Computed values

* a bilayer of SnSSe (S-Sn-Se from the bottom) on ZrSe2 in AbC BcA stacking, sites lettered from the bottom, anions in capitals, strained to a common lattice: r2SCAN+rVV10 (remark: not checked against measurements) bilayer energy minus that of the AbC AbC stacking sequence 18.40 meV per unit cell, van der Waals gap (distance between facing atomic planes) 3.141 Å, out-of-plane potential difference (top minus bottom, in vacuum) 216.3 mV, wavenumber of the rigid-layer shear mode 13.0 cm⁻¹, rigid-layer breathing mode frequency 29.7 cm⁻¹, transferred electron density Δn (bottom layer → top layer) 2.69 ×10¹² cm⁻²
* MgCl2 stacked parallel on ZrS2 at the halfway registry between AbC AbC and AbC BcA, sites labeled bottom to top, uppercase for anions and lowercase for cations, strained to the same lattice parameter: HSE06-D3(BJ) on r2SCAN+rVV10 geometries (remark: not checked against measurements; sensitive to the layer spacing, which this method didn't relax) bilayer energy minus that of the AbC AbC stacking sequence 20.06 meV per unit cell
* bilayer of HfSSe (Se-Hf-S from the bottom) on HfSSe (S-Hf-Se from the bottom) with its upper layer shifted 1/6 of the cell's long diagonal from AbC CaB stacking, A/B/C lettering from the lowest plane up, upper case for anions, AbC AbC at a shift of 1/3: r2SCAN+rVV10 (remark: not checked against measurements) bilayer energy minus that of the AbC AbC stacking sequence 50.86 meV per unit cell, van der Waals gap (distance between facing atomic planes) 3.491 Å
* parallel bilayer of CdI2-type ZnCl2 on PtS2 with its upper layer shifted 7/12 of the cell's long diagonal from AbC CaB stacking, site labels read bottom to top with capitals for anions, layers strained to one common lattice, AbC AbC stacking at 1/3: r2SCAN+rVV10 (remark: not checked against measurements) bilayer energy minus that of the AbC AbC stacking sequence 5.13 meV per unit cell, van der Waals gap (distance between facing atomic planes) 3.166 Å, out-of-plane potential difference (top minus bottom, in vacuum) 124.7 mV
* parallel bilayer of MgCl2 on PtS2 with its upper layer shifted 5/6 of the cell's long diagonal from AbC CaB stacking, site labels read bottom to top with capitals for anions, layers strained to one common lattice, AbC AbC stacking at 1/3: r2SCAN+rVV10 (remark: not checked against measurements) bilayer energy minus that of the AbC AbC stacking sequence 34.88 meV per unit cell, van der Waals gap (distance between facing atomic planes) 3.481 Å, out-of-plane potential difference (top minus bottom, in vacuum) 87.8 mV
* a bilayer of SnSSe (Se-Sn-S from the bottom) on SnS2 with its upper layer shifted 5/6 of the cell's long diagonal from AbC CaB stacking, sites lettered from the bottom, anions in capitals, strained to a common lattice, AbC AbC is at 1/3: r2SCAN+rVV10 (remark: not checked against measurements) bilayer energy minus that of the AbC AbC stacking sequence 49.71 meV per unit cell, van der Waals gap (distance between facing atomic planes) 3.554 Å, out-of-plane potential difference (top minus bottom, in vacuum) -301.8 mV
* parallel bilayer of CdI2-type CaBr2 in AbC CaB stacking, stacking listed bottom to top, anions in uppercase: DFT (LDA) (remark: not checked against measurements) bilayer energy minus that of the AbC AbC stacking sequence 51.35 meV per unit cell, van der Waals gap (distance between facing atomic planes) 3.715 Å
* a bilayer of PtSSe (S-Pt-Se from the bottom) on ZrS2 in AbC CaB stacking, sites lettered from the bottom, anions in capitals, strained to a common lattice: optB86b-vdW (remark: not checked against measurements; sensitive to the choice of valence shells) bilayer energy minus that of the AbC AbC stacking sequence 101.39 meV per unit cell, van der Waals gap (distance between facing atomic planes) 3.499 Å
* AbC BcA-stacked parallel bilayer of PbBr2 with the CdI2 layer structure, stacking listed bottom to top, anions in uppercase: HSE06-D3(BJ) on r2SCAN+rVV10 geometries (remark: not checked against measurements; sensitive to the layer spacing, which this method didn't relax) bilayer energy minus that of the AbC AbC stacking sequence 1.95 meV per unit cell
* parallel bilayer of MgCl2 midway between AbC AbC and AbC BcA stacking, stacking listed bottom to top, anions in uppercase: optB86b-vdW (remark: not checked against measurements) bilayer energy minus that of the AbC AbC stacking sequence 10.36 meV per unit cell, van der Waals gap (distance between facing atomic planes) 3.184 Å
* bilayer of BiTeCl (Te-Bi-Cl from the bottom) in AbC CaB stacking, stacking listed bottom to top, anions in uppercase: optB86b-vdW (remark: not checked against measurements; sensitive to the choice of valence shells) bilayer energy minus that of the AbC AbC stacking sequence 93.55 meV per unit cell, van der Waals gap (distance between facing atomic planes) 3.787 Å
* parallel bilayer of ZnCl2 in the CdI2 structure on HfS2, stacking AbC–BcA, sites labeled bottom to top, uppercase for anions and lowercase for cations, strained to the same lattice parameter: rev-vdW-DF2 (remark: not checked against measurements) bilayer energy minus that of the AbC AbC stacking sequence 10.00 meV per unit cell, van der Waals gap (distance between facing atomic planes) 3.104 Å, out-of-plane potential difference (top minus bottom, in vacuum) 47.8 mV, wavenumber of the rigid-layer shear mode 13.5 cm⁻¹, rigid-layer breathing mode frequency 33.8 cm⁻¹